Crystal & Space group & Case & Theory & Remark & Result \\
\hline
VRh₇ & Fm3̄m & neutral Vac(V), 32-atom cell & DFT-r2SCAN & - & electronic density of states near the Fermi level (within about 0.4 eV) 1.034 states/eV per atom \\
CaLaPtSi & Pm & - & vdW-DF3-opt1 & - & electronic density of states near the Fermi level (within about 0.4 eV) 0.709 states/eV per atom; Ca₂PtSi–La₂PtSi mixing energy (P21/m endmembers as reference) 1.325 meV atom⁻¹ \\
V₄Ni₃ & P6/mmm & - & DFT (LDA) & - & electronic density of states near the Fermi level (within about 0.4 eV) 1.139 states/eV per atom \\
L21 FeCo₂Ge & - & Au(Ge), 1 in 8 & vdW-DF2 & - & electronic density of states near the Fermi level (within about 0.4 eV) 1.001 states/eV per atom; spin polarization near the Fermi level -56.71 %; net spin magnetisation per cell 43.64 Bohr magnetons; largest on-site spin moment 2.852 Bohr magnetons \\
tetragonal YSi₂ & - & Ag(Y), 10% Ag & r2SCAN+D3(BJ)-ATM & - & electronic density of states near the Fermi level (within about 0.4 eV) 0.412 states/eV per atom \\
Cu3Au-type VPt₃ & - & As(V), 25% As & DFT-r2SCAN & - & electronic density of states near the Fermi level (within about 0.4 eV) 0.872 states/eV per atom; spin polarization near the Fermi level 42.72 %; net spin magnetisation per cell 5.015 Bohr magnetons; largest on-site spin moment 1.716 Bohr magnetons \\
SrCaAg2 & Pmma & neutral Ag vacancy (next to 2 Ag, 6 Ca and 1 Sr), 32-atom cell & HISS & - & electronic density of states near the Fermi level (within about 0.4 eV) 0.486 states/eV per atom \\
Pt₂CuZn & P4/mmm & neutral V(Pt), 32-atom cell & DFT (LDA) & - & electronic density of states near the Fermi level (within about 0.4 eV) 0.548 states/eV per atom \\
Mn₃Co & Pm3̄m & Ir(Co), 1 in 8 & DFT-HSE06 & doubtful & electronic density of states near the Fermi level (within about 0.4 eV) 0.762 states/eV per atom \\
VWCr₂ & P4/mmm & - & r2SCAN+rVV10+SOC & - & electronic density of states near the Fermi level (within about 0.4 eV) 0.585 states/eV per atom \\
B2 IrAl & Pm-3m & - & DFT (LDA) & - & electronic density of states near the Fermi level (within about 0.4 eV) 0.369 states/eV per atom \\
Ti₅Ru₄Ga & P4/mmm & neutral V(Ru) (site 1 of 2), 40-atom cell & r2SCAN+rVV10 & - & electronic density of states near the Fermi level (within about 0.4 eV) 0.486 states/eV per atom \\
Hf4Ti4NiPd3 & Pm & - & DFT-PBEsol & - & electronic density of states near the Fermi level (within about 0.4 eV) 1.090 states/eV per atom; HfTiNi–HfTiPd mixing energy (Pnma endmembers as reference) 2.196 meV atom⁻¹ \\
Al₂GaPN₂ & C2 & - & LAK & - & electronic density of states near the Fermi level (within about 0.4 eV) 0.100 states/eV per atom \\
ScNiSi & Imma & - & DFT-r2SCAN & - & electronic density of states near the Fermi level (within about 0.4 eV) 0.616 states/eV per atom \\
Ir₄Rh₅ & I4/mmm & - & DFT-PBEsol & - & electronic density of states near the Fermi level (within about 0.4 eV) 1.109 states/eV per atom \\
RuSn2 & I4/mcm & Au substituting for Sn, 1 in 16 & DFT-r2SCAN & - & electronic density of states near the Fermi level (within about 0.4 eV) 0.609 states/eV per atom \\
Hf4ZnN2S & P-6m2 & - & WC & - & electronic density of states near the Fermi level (within about 0.4 eV) 0.307 states/eV per atom \\
Y₅AgZn₂ & Fmmm & - & DFT (LDA) & - & electronic density of states near the Fermi level (within about 0.4 eV) 1.203 states/eV per atom \\
PtSeTe & P3m1 & neutral Se vacancy (site 2 of 4), 36-atom cell & r2SCAN+rVV10 & - & electronic density of states near the Fermi level (within about 0.4 eV) 0.370 states/eV per atom \\
TaVSi₂As₂ & P4mm & - & GAM & - & electronic density of states near the Fermi level (within about 0.4 eV) 0.288 states/eV per atom \\
La2Au3Cu & Pmm2 & neutral Cu vacancy, 24-atom cell & DFT-r2SCAN & - & electronic density of states near the Fermi level (within about 0.4 eV) 0.684 states/eV per atom \\
MgYCo₂Cu₂ & Imm2 & - & LAK & - & electronic density of states near the Fermi level (within about 0.4 eV) 0.624 states/eV per atom; spin polarization near the Fermi level -25.50 %; largest on-site spin moment 1.639 Bohr magnetons \\
HfTi₂RuO₈ & Pmmm & Cr(Ti) (site 2 of 2), 1 in 6 & r2SCAN+rVV10 & not the ground state & electronic density of states near the Fermi level (within about 0.4 eV) 0.169 states/eV per atom; spin polarization near the Fermi level -27.97 %; net spin magnetisation per cell 9.965 Bohr magnetons; largest on-site spin moment 2.561 Bohr magnetons \\
RuCo₂NiAl₄ & P4/mmm & - & optB88-vdW & - & electronic density of states near the Fermi level (within about 0.4 eV) 0.462 states/eV per atom \\
Ag₆Al & C2/m & - & DFT-PBEsol & - & electronic density of states near the Fermi level (within about 0.4 eV) 0.272 states/eV per atom \\
Mo₃VS₄Se₄ & Imm2 & W(Mo) (next to 4 S and 2 Se), 1 in 6 & r2SCAN+rVV10 & - & electronic density of states near the Fermi level (within about 0.4 eV) 0.285 states/eV per atom \\
ordered Hf₀.₂₅Zr₀.₇₅ & Pmm2 & neutral Zr(Hf), 32-atom cell & DFT-HSE06 & - & electronic density of states near the Fermi level (within about 0.4 eV) 0.686 states/eV per atom \\
LaZnSi & P6₃/mmc & neutral V(Zn), 24-atom cell & DFT-r2SCAN & - & electronic density of states near the Fermi level (within about 0.4 eV) 0.599 states/eV per atom \\
Sc₃IrO₇ & C222₁ & - & DFT-r2SCAN & not the ground state & electronic density of states near the Fermi level (within about 0.4 eV) 0.172 states/eV per atom; spin polarization near the Fermi level -49.39 %; largest on-site spin moment 0.978 Bohr magnetons \\
YTa₇Se₄ & Amm2 & middle pair & HSE12 & - & electronic density of states near the Fermi level (within about 0.4 eV) 0.345 states/eV per atom \\
Fe2AlGe & P4/mmm & Zn substituting for Fe, 1 in 16 & DFT-PBEsol & - & electronic density of states near the Fermi level (within about 0.4 eV) 0.783 states/eV per atom; largest on-site spin moment 0.000 Bohr magnetons \\